formula & symmetry & system & functional & remark & calculated widest gap near the Fermi level [eV] & calculated gap between filled and empty levels [eV] & experiment \\
\hline
HfSnO4 & P-421m & neutral Sn-on-Hf antisite, 24-atom cell & HSE & - & 3.950 & 3.950 & - \\
tetragonal GaAl₇P₈ & P-42m & - & GGA-PBEsol & - & 1.450 & 1.450 & - \\
cubic BeZn₃S₄ & P-43m & - & GW (G0W0@HSE06) & - & 4.513 & 4.513 & - \\
SrPbTeO6 & P312 & neutral Pb interstitial, 27-atom cell & rev-vdW-DF2 & - & 1.399 & 1.399 & - \\
tetragonal MgHgTe₂ & I-42d & Cl_Te center, substitution level 1/20 & HSE & - & 1.540 & 0.000 & - \\
monoclinic Ca₂Br₃Cl & Pm & - & HSE06@PBE & - & 5.953 & 5.953 & - \\
rhombohedral KBi₂SbO₆ & R3 & V_K (q = 0) center, 40-atom supercell & OFR2 & - & 2.200 & 0.184 & - \\
chalcopyrite CuAlSe₂ & I-42d & - & MN12-SX & - & 2.418 & 2.418 & band gap = 2.67 eV (chalcopyrite, 298 K) \\
KSnF3 & P21/m & - & CAM-B3LYP & doubtful: it relaxed to a cell whose proportions differ from the given one's by over 8% & 7.562 & 7.562 & - \\
monoclinic Al₂PSb & Cm & Se_P center (site 1 of 3), Se doping level: 16.7% & MGGAC & - & 1.453 & 0.000 & - \\
SrSnS3 & R-3 & Sb substituting for Sn, 1 in 6 & GGA-PBEsol & doubtful: the moment doesn't fit the electron count, so bands are partly filled on this k-mesh & 0.717 & 0.000 & - \\
scheelite-type BaWO₄ & I4₁/a & Ti_Ba center, substitution level 1/4 & GGA-PBEsol & - & 3.253 & 0.052 & - \\
trigonal CdZn₅SeTe₅ & P3m1 & - & HSE & - & 1.882 & 1.882 & - \\
triclinic MgPb₂SnSe₄ & P-1 & V_Pb (q = 0) center, 32-atom supercell & HSE & - & 0.535 & 0.535 & - \\
stannite Cu₂ZnGeS₄ & - & Au_Zn center, substitution level 1/5 & LDA+U & - & 0.679 & 0.000 & undoped Cu2ZnGeS4 (stannite, I-42m): band gap = 2.25 eV (300 K, direct) \\
tetragonal CaPdBN & P4/nmm & Ba_Ca center, substitution level 1/16 & HSE & - & 0.302 & 0.302 & - \\